DFT results

formula, symmetry, case, method, result
KLaZr2O6, "P4/mmm, tetragonal", -, GGA-PBEsol, volume 14 Å³ per atom
Cd3ZnTe2Se2, "Cmm2, orthorhombic", -, Stillinger-Weber (force field), volume 29 Å³ per atom
Lu2Ni2In, "P4/mbm, tetragonal", -, GGA-PBE, largest spin moment on one atom 0.000 μB
PdCo5, P-6m2, "+2.4% biaxial strain in the (11-20) plane, other dimensions held", GGA-PBE, mean distance to the nearest neighbour 2.502 Å; shortest distance from Pd to its first shell of neighbours 2.570 Å; longest distance from Pd to its first shell of neighbours 2.737 Å